Simulation summary

| formula | space group | case | method | remark | formation energy [eV] |
|---|---|---|---|---|---|
| Ba1 In2 Y1 | P4/mmm, tetragonal | neutral In vacancy, 32-site supercell, all Δμ = 0 relative to the elemental phases | PET-MAD-S 1.6 (machine-learned potential) | - | 1.48 |
| Ba3Fe3Si2TaO14 | P321 | neutral Si vacancy, 46-atom cell, from the pure elements | HSE | not the ground state; doubtful: it includes the strain energy of another functional's geometry | 12.53 |
| Pt4Cu2Al9 | P3m1 | neutral Pt vacancy (site 3 of 4), 45-atom cell, from the pure elements | GGA-PBEsol | - | 3.12 |
| MgV3O4F4 | Pm | neutral O vacancy (site 1 of 4), 24-atom cell, from the pure elements | r²SCAN | - | 5.81 |